DFT results

| Formula | Space group | System | Functional | Remark | Result |
|---|---|---|---|---|---|
| Ge dangling bond back-bonded to three Si atoms near the SiO2/relaxed Si0.75Ge0.25(001) interface | - | 0.5 Å into the Si0.75Ge0.25 from interface 2, total charge 0, reaction: Ge• + H2O → Ge-OH + H | HISS | one path at one site in one model; the released atom ends up bonded, not free; the products have a lower arrangement; not checked against measurements | energy of the final state relative to the neutral dangling bond alone and H2O in the gas 1.31 eV |
| amorphous InGaZnO4 generated with a cooling rate of 3 K/ps | - | O atom (bonded to 2 In and 1 Ga at 1.81 to 2.10 Å), defect-free, quenched sample 6 | LAK on r2SCAN geometries | such values missed their lab check; a learned potential made the glass | quadrupole coupling C_Q of ¹⁷O 5.55 MHz |
| CH3 adsorbed on Mo/Si-terminated tetragonal MoSi2(110) | - | - | optB88-vdW//rev-vdW-DF2 | the same calculation in rev-vdW-DF2 missed its lab check | adsorption energy (negative if bound) -2.00 eV; formation energy (against CH4(g) and H2(g)) 0.41 eV |
| Cl loss from SiHCl3* to give SiHCl2* and Cl* on the Si-terminated (111) facet of C54-type TiSi2 already carrying 8.8 Si adatoms per nm² | - | 1.36 nm² cell | rev-vdW-DF2 | this method missed its lab check on clean surfaces' barriers; it binds differently on the clean surface | energy of the transition state less that on the clean surface, both relative to the gas 0.21 eV |
| clean Ge(001)-(2×1) | - | reaction P(SiH3)3(g) → P(SiH3)2* + SiH3* (dissociative adsorption; the two halves go to facing atoms of two dimer rows) at whichever two nearby dimer atoms give the lowest path (bare Ge and bare Ge), 2.56 nm² cell | rev-vdW-DF2//r2SCAN+rVV10 | r2SCAN+rVV10 missed its lab check on barriers | activation barrier (from the adsorbed state) 0.30 eV; transition-state energy (relative to the separated reactants) -0.94 eV; reverse barrier 0.34 eV |
| the reaction WOCl4* → WCl4* + O* on Si-terminated tetragonal WSi2(112) precovered with 12.1 O per nm² | - | 1.24 nm² cell | rev-vdW-DF2 | this method missed its lab check on clean surfaces' barriers; the surface itself rearranges; it may split as it lands; the barrier may be far too high, as the path may not begin at the reactant's lowest pose; the layer rearranges into a higher form than its reference, and a lower one may exist; may include a further rebuilding of the surface | activation barrier from the adsorbed reactant 2.15 eV |
| monoclinic HfO2 | P21/c | Ti on Hf's site next to interstitial H, net spin 1 μB at charge -2 and 2 μB at charge -3 | DD-r2SCAN | the pair isn't bound at some charges | transition level above valence band (-2/-3) 5.86 eV; transition level below conduction band (-2/-3) 0.72 eV |
| Si(100)(2×1) with 0.5 ML OH and 0.5 ML H paired on each dimer, with OH confined to one side of the row | - | C atom (in a molecule with no bond to the surface; bonded to 3 H and Si; one of 3 alike) of intact adsorbed SiMe3(OMe), coverage 0.85 per nm² | r2SCAN on r2SCAN+rVV10 geometries | the surface is metastable, as it has a lower form | Bader charge of C (ground state) -0.69 e; Bader charge of C (with the core hole, counting its charge) -1.40 e; adsorbate's gain of Bader electrons with the core hole (which overstates the charge transfer) 0.05; range of the initial-state C 1s shifts over the like atoms (highest less lowest) 0.34 eV |
| MoS2 | No. 194 | 2H polytype, in shear on (10-10) along [-12-10], other stresses relaxed | rev-vdW-DF2 | past the first instability in r2SCAN+rVV10 | true shear stress (at 17.5% shear strain) 10.3 GPa; true shear stress (at 19.2% shear strain) 10.4 GPa; true shear stress (at 21% shear strain) 10.4 GPa; true shear stress (at 22.8% shear strain) 10.3 GPa; true shear stress (at 24.5% shear strain) 9.96 GPa |
| Sn4Sr5O13 | No. 36 | - | PBEsol | not checked against measurements | static permittivity (at 0 K) 16 |
| W | No. 223 | vacancy-assisted Ti migration, on W's site, paired with a vacancy of W | optB86b-vdW on r2SCAN geometries | the same calculation in r2SCAN missed its lab check on differences between solutes | activation energy of diffusion with equilibrium vacancies 6.44 eV; activation energy of diffusion at a fixed vacancy concentration 2.83 eV |
| chlorinated α-Al2O3(0001), with 5.1 terminal Cl and 5.1 bridging OH per nm² | - | C atom (in C9H24HfN3; bonded to 3 H and C; one of 3 alike) of the adsorbed product of the step O-H* + Hf(NEtMe)4 → O-Hf(NEtMe)3* + HNEtMe, coverage 0.73 per nm² | r2SCAN on r2SCAN+rVV10 geometries | the product may have lower forms | Bader charge of C (ground state) 0.13 e; Bader charge of C (with the core hole, counting its charge) -1.09 e; adsorbate's gain of Bader electrons with the core hole (which overstates the charge transfer) 0.12; range of the initial-state C 1s shifts over the like atoms (highest less lowest) 0.09 eV |
| amorphous In-Ga-Zn-O (In:Ga:Zn = 3:1:1) | - | In atom (bonded to 5 O and 1 H; to 6 O without the defect; 2.17 Å from the defect) at an O vacancy holding one H (charge +1; as H on metal; the missing O was bonded to 2 In, 1 Ga and 1 Zn; nearest metals Ga at 1.7 Å, In at 2.2 Å, In at 2.3 Å, Zn at 2.7 Å and Ga at 3.2 Å) | r2SCAN | not checked against measurements; a learned potential made the glass; includes a lasting rearrangement of the glass; without the cell's charged background, about 0.2 eV higher per unit of positive charge; with the core hole its sign may differ | initial-state In 1s binding-energy shift (relative to its element's mean in the defect-free film) -0.12 eV; initial-state In 1s binding-energy shift (relative to the same atom without the defect) 0.30 eV |
| pristine Ru(0001) | - | band of the C-H stretch of CH3 bonded to C (the higher in wavenumber of 2 such; one mode per cell) at the reacting site after the step AlMe2(OiPr) → AlMe(OiPr)* + Me*, 1.0 nm² cell | PBEsol | such values missed their lab check in r2SCAN+rVV10; the product may have lower forms | harmonic wavenumber 2977 cm-1 |
| monoclinic ZrO2 | P21/c | C on O's site next to La on Zr's site, charge -1, at a 4-fold site of O, C1 symmetry, atom: the defect's C, with 1 O, 3 Zr and 1 La as neighbours | r2SCAN | - | on-site force constant (stiffest axis, with all other atoms held) 29.4 eV/Å²; on-site force constant (middle axis, with all other atoms held) 17.5 eV/Å²; on-site force constant (softest axis, with all other atoms held) 11.4 eV/Å² |
| cubic Y2O3 | - | Sb_Y center, on the Y site with 6 O neighbours at a mean 2.28 Å, net spin 0 μB at charge +2 and 1 μB at charge +1 | r2SCAN | one charge is never the lowest (negative U) | mass-weighted displacement ΔQ between the charge states (+2/+1) 1.97 amu^½ Å; largest displacement of an atom between the charge states (+2/+1) 0.22 Å |
| Ti in place of one Si atom 5.0 Å below the Si/Ti-terminated TiSi(210) surface | - | axes b < c < a | r2SCAN+rVV10 on rescaled rev-vdW-DF2 geometries | the same calculation in rev-vdW-DF2 missed its lab check on pure metals | substitution energy (Ti taken from solid Ti, Si returned to solid Si) 2.86 eV |
| rhombohedral AlLaO3 | - | Mg_Al–H_i complex, charge 0, C1 symmetry | r2SCAN | may depend on the cell's size and k-points | bond length H-O (at the defect) 0.987 Å; distance H···O (to the nearest acceptor that the defect's H faces) 1.695 Å; bond length Mg-H (at the defect) 1.888 Å; net spin moment 0 μB |
| oxidation of the Ge-Ge bond in the GeH2(GeH3)-GeH3 cluster (a model for germanium) by H2O2 in the presence of F⁻ in aqueous medium | - | 3 further explicit waters, etchant at 1 mol/L, its parts already together, one-step oxidation | ωB97M-V/C-PCM//B3LYP-D4 | this method missed its lab check; the change with temperature is unreliable; ωB97M-V's barriers for Ge and SiGe are far above those from measured etch rates | log10 of the Eyring rate per bond in s⁻¹ (80 °C, 1 mol/L of preassociated etchant) -12.4 |
| I-covered Nb(110) at a coverage of 9.8 I atoms/nm², starting from the clean surface | - | reaction 1/2 I2(g) → I(surface), 0.92 nm² cell | r2SCAN+rVV10 | this method missed its lab check; a rebuilt layer, which a real surface needn't reach | mean reaction energy (from zero up to this coverage) -2.20 eV; mean reaction energy (from 6.5 per nm² up to this coverage) -0.72 eV |
| bare Cu(111) | - | surface Cu atom (bonded to 9 Cu, and to Co of the adsorbate; level with the adsorbate-free surface's top heavy atom; one of 3 alike) beside the adsorbed product of the step Co(C5H5)(CO)* → Co(C5H5)* + CO* (earlier: CoCp(CO)2 dissociates at its bond to CO), coverage 1.14 per nm² | PBEsol ΔSCF on r2SCAN+rVV10 geometries | its lab check passed, but had no case like this; may be in another magnetic state; the product may have lower forms | core-level Cu 2p3/2 binding energy (from the Fermi level, calibrated to one measured line) 932.61 eV; core-level Cu 2p3/2 binding-energy shift (relative to the substrate's own line) -0.20 eV |
| product complex of the gas-phase ligand exchange Co(Me-amd)2 + SiH2Cl2 → Co(Me-amd)Cl + SiH2ClN(C(CH3)(NCH3))(CH3) | - | quartet; Me-amd: N,N'-dimethylacetamidinate | ωB97X-D3(BJ) | - | Si-N distance (bond that the reaction forms) 1.75 Å; Si-N Mayer bond order (bond that the reaction forms) 0.97 |
| amorphous In-Zn-O with In:Zn = 1:2 | - | Zn atom (bonded to 4 O; 3.13 Å from the defect) at an O vacancy holding two H (charge 0; as two H on metals; the missing O was bonded to 1 In and 3 Zn; nearest metals Zn at 1.9 Å, Zn at 2.0 Å, In at 2.1 Å, Zn at 2.7 Å and Zn at 2.9 Å) | HSE06 on r2SCAN geometries | such values missed their lab check; a learned potential made the glass | quadrupole coupling C_Q of ⁶⁷Zn 14.2 MHz |
| Si-O bond-breaking step in the wet etch of Si(CH3)2(OH)-OSi(OH)3 (low-k organosilicate glass cluster model) by aqueous HF with HCl | - | 3 further explicit waters, etchant at 1 mol/L, its parts already together, associative path | ωB97M-V/SMD//B3LYP-D4 | this method missed its lab check; the change with temperature is unreliable | Gibbs energy barrier at 80 °C (largest rise from the reactants or any minimum reached first) 64.3 kJ/mol; log10 of the Eyring rate per bond in s⁻¹ (80 °C, 1 mol/L of preassociated etchant) 3.4 |